{"compound": "BeCr12GeO21", "space_group": "R3", "system": "gap: own, wavelength: 589, thickness: 500", "method": "r²SCAN+U with independent particles and r²SCAN+U's gap", "spread in the absorption edge across light polarizations [eV]": 0.01, "α(589 nm) [per μm]": 0.00, "photovoltaic efficiency limit for an absorber thickness of 500 nm [%]": 6.7, "independent-particle electronic dielectric constant": 5.63}
{"compound": "CsAu3S2", "space_group": "No. 164", "system": "gap: HSE06, wavelength: 1550, thickness: 500", "method": "r²SCAN+rVV10 with independent particles and HSE06's gap", "spread in the absorption edge across light polarizations [eV]": 0.06, "α(1550 nm) [per μm]": 0.00, "photovoltaic efficiency limit for an absorber thickness of 500 nm [%]": 8.1, "independent-particle electronic dielectric constant": 5.94}
{"compound": "CoAuSe2Br4", "space_group": "No. 43", "system": "gap: HSE06, wavelength: 589, thickness: 500", "method": "r²SCAN+rVV10 with independent particles and HSE06's gap", "spread in the absorption edge across light polarizations [eV]": 0.30, "α(589 nm) [per μm]": 18.49, "photovoltaic efficiency limit for an absorber thickness of 500 nm [%]": 28.2, "independent-particle electronic dielectric constant": 8.58}
{"compound": "sodium tetraselenophosphate (Na3PSe4)", "space_group": "No. 114", "system": "gap: G0W0, wavelength: 365, thickness: 500", "method": "r²SCAN with independent particles and G0W0's gap", "spread in the absorption edge across light polarizations [eV]": 0.07, "α(365 nm) [per μm]": 0.07, "photovoltaic efficiency limit for an absorber thickness of 500 nm [%]": 0.3, "independent-particle electronic dielectric constant": 4.46, "V-number": 20.4}
{"compound": "RbZn4P3", "space_group": "No. 123", "system": "gap: HSE06, wavelength: 589, thickness: 500", "method": "r²SCAN with independent particles and HSE06's gap", "spread in the absorption edge across light polarizations [eV]": 0.01, "α(589 nm) [per μm]": 0.49, "photovoltaic efficiency limit for an absorber thickness of 500 nm [%]": 11.9, "independent-particle electronic dielectric constant": 8.79}
{"compound": "CaSc2O4", "space_group": "Cmcm", "system": "gap: HSE06, wavelength: 589, thickness: 500", "method": "r²SCAN with independent particles and HSE06's gap", "spread in the absorption edge across light polarizations [eV]": 0.53, "α(589 nm) [per μm]": 0.00, "independent-particle electronic dielectric constant": 3.89, "V-number": 39.4}
{"compound": "inverse spinel magnesium indium sulfide", "space_group": "No. 74", "system": "gap: G0W0, wavelength: 450, thickness: 500", "method": "r²SCAN with independent particles and G0W0's gap", "spread in the absorption edge across light polarizations [eV]": 0.22, "α(450 nm) [per μm]": 3.67, "photovoltaic efficiency limit for an absorber thickness of 500 nm [%]": 11.9, "independent-particle electronic dielectric constant": 5.71}
{"compound": "rhombohedral CsGeCl3", "space_group": "R3m", "system": "gap: G0W0, wavelength: 589, thickness: 500", "method": "r²SCAN+rVV10 with independent particles and G0W0's gap", "spread in the absorption edge across light polarizations [eV]": 0.08, "α(589 nm) [per μm]": 0.00, "independent-particle electronic dielectric constant": 3.66, "V-number": 15.8}
{"compound": "BeSiO3", "space_group": "No. 39", "system": "gap: G0W0, wavelength: 160, thickness: 500", "method": "r²SCAN with independent particles and G0W0's gap", "spread in the absorption edge across light polarizations [eV]": 0.15, "α(160 nm) [per μm]": 0.00, "independent-particle electronic dielectric constant": 2.31, "V-number": 121.3}
{"compound": "Sr3MnNb2O9", "space_group": "No. 150", "system": "gap: HSE06, wavelength: 589, thickness: 500", "method": "r²SCAN+U with independent particles and HSE06's gap", "spread in the absorption edge across light polarizations [eV]": 0.13, "α(589 nm) [per μm]": 0.00, "photovoltaic efficiency limit for an absorber thickness of 500 nm [%]": 3.6, "independent-particle electronic dielectric constant": 4.43, "V-number": 20.6}
{"compound": "zinc indium sulfide (ZnIn2S4)", "space_group": "No. 7", "system": "gap: HSE06, wavelength: 589, thickness: 500", "expt.": "ZnIn2S4 (layered): electronic permittivity 6 (in the basal plane, 300 K, infrared)", "method": "r²SCAN+rVV10 with independent particles and HSE06's gap", "spread in the absorption edge across light polarizations [eV]": 0.09, "α(589 nm) [per μm]": 0.00, "photovoltaic efficiency limit for an absorber thickness of 500 nm [%]": 8.0, "independent-particle electronic dielectric constant": 5.54}
{"compound": "K5Th2F13", "space_group": "Amm2", "system": "gap: HSE06, wavelength: 589, thickness: 500", "method": "r²SCAN with independent particles and HSE06's gap", "spread in the absorption edge across light polarizations [eV]": 0.49, "α(589 nm) [per μm]": 0.00, "photovoltaic efficiency limit for an absorber thickness of 500 nm [%]": 0.0, "independent-particle electronic dielectric constant": 2.19, "V-number": 96.0}